DFT results

PBEsol run on amorphous SiO₂ surface model (OH coverage = 4.1 nm⁻²), band of the Si-O stretch of O bonded to Hf and Si (the higher in wavenumber of 2 such; one mode per cell) at the reacting site after the step O-H* + O-Hf(NEtMe)3* → (O)2Hf(NEtMe)2* + HNEtMe (earlier: Hf(NEtMe)4 binds at O-H and loses NEtMe as HNEtMe), 1.5 nm² cell (remark: not checked against measurements; one small patch, and a learned potential made the glass; the product may have lower forms) finished: infrared intensity (per cell, field normal to the surface) = 150 km/mol
r2SCAN+rVV10 run on H-saturated Si(100)-2×1 (two H per dimer, one on each Si), band of the umbrella of CH3 bonded to N (one mode per cell) at the reacting site after the step Si-H* + Hf(NEtMe)4 → Si-NEtMe* + HfH(NEtMe)3, 1.2 nm² cell (remark: not checked against measurements; this method's intensities are noisy on Si and Ge, and weak ones by twofold or more; the product may have lower forms) finished: infrared intensity (per cell, field normal to the surface) = 0.3 km/mol
PBEsol run on β-Si3N4(0001) with 6.0 NH2 and 6.0 NH per nm², band of the symmetric N-H stretch of weakly hydrogen-bonded NH2 bonded to Si (one mode per cell) at the reacting site after the step N-H* + SiMe3Cl → N-SiMe3* + HCl, 1.5 nm² cell (remark: not checked against measurements; the product may have lower forms; rough, from few k-points) finished: infrared intensity (per cell, summed over both in-plane directions) = 210 km/mol
r2SCAN+rVV10 run on surface-hydroxylated α-Al₂O₃(0001) with bridge-bonded OH at an areal density of 15.3 nm⁻², band of the bend of OH bonded to two Al (the highest in wavenumber of 3 such; one mode per cell) at the reacting site after the step O-H* + SiMe3(NMe2) → O-SiMe3* + HNMe2, 1.4 nm² cell (remark: not checked against measurements; the product may have lower forms) finished: infrared intensity (per cell, field normal to the surface) = 0.8 km/mol
r2SCAN+rVV10 run on GaN(0001), with OH on three in four of the top Ga atoms and H2O on the rest, band of the scissor of OH2 bonded to Ga (the higher in wavenumber of 2 such; one mode per cell), 1.0 nm² cell (remark: not checked against measurements; the slab has an unscreened polarization field) finished: infrared intensity (per cell, field normal to the surface) = 8.3 km/mol
PBEsol run on (101̄0) face of AlN whose topmost Al atoms each carry one NH₂ and whose topmost N atoms each carry one H, band of the antisymmetric Hf-N stretch of N bonded to two C and Hf (mixed with the rock of CH3 bonded to N; one mode per cell) at the reacting site after the step N-H* + Hf(NMe2)4 → N-Hf(NMe2)3* + HNMe2, 0.9 nm² cell (remark: not checked against measurements; the product may have lower forms; less sure, as it couples to atoms that were held; rough, from few k-points) finished: infrared intensity (per cell, summed over both in-plane directions) = 290 km/mol
PBEsol run on hydroxylated monoclinic HfO₂(001) (bridging OH density 7.6 nm⁻²), band of the rock of CH3 bonded to Si (the highest in wavenumber of 3 such; 3 modes per cell) at the reacting site after the step O-H* + SiMe3(NMe2) → O-SiMe3* + HNMe2, 1.1 nm² cell (remark: not checked against measurements; the product may have lower forms; rough, from few k-points) finished: infrared intensity (per cell, summed over both in-plane directions) = 330 km/mol
PBEsol run on TiN(111), with a full layer of NH in the places of the next N, band of the bend of NH bonded to three Ti (the highest in wavenumber of 3 such; 3 modes per cell), 0.9 nm² cell (remark: not checked against measurements; an idealized termination) finished: infrared intensity (per cell, field normal to the surface) = 0.0 km/mol
rev-vdW-DF2 run on clean (2 × 1) Ge(001) surface, band of the twist of SiH2 bonded to Ge and Si (mixed with the rock of SiH3 bonded to Si; wag of SiH2 bonded to Ge and Si; one mode per cell) at the reacting site after the step Si2H6(g) → Si2H5* + H* (at neighbouring atoms of two dimers in one row (bare Ge and bare Ge)), 2.6 nm² cell (remark: not checked against measurements; the product may have lower forms) finished: infrared intensity (per cell, field normal to the surface) = 6.3 km/mol
PBEsol run on hydroxylated wurtzite ZnO(0001) (5.6 bridging OH/nm²), band of the O-H stretch of OH bonded to Mo and Zn (one mode per cell) at the reacting site after the step O-H* + MoO2Cl2 → O-MoO2Cl* + HCl, 1.1 nm² cell (remark: not checked against measurements; the slab has an unscreened polarization field; the product may have lower forms) finished: infrared intensity (per cell, field normal to the surface) = 0.2 km/mol